Simulation summary

Calculations on La3IrAl3Sn2 (P-62m) with r²SCAN yield an optical dielectric constant (real part, 633 nm) of 9.7 and an imaginary part of the dielectric function at 633 nm of 21.
With r²SCAN, we obtain for Ba2RhPd4Sb3 (P-4m2) a Ba 5p orbital occupancy per atom of 6.0, a mean energy of the filled barium 5p states measured from the Fermi level of -13.32 eV, a Rh 4d orbital occupancy per atom of 8.5, a mean energy of the filled rhodium 4d states measured from the Fermi level of -1.66 eV, a Pd 4d orbital occupancy per atom of 9.4 and a mean energy of the filled palladium 4d states measured from the Fermi level of -3.16 eV.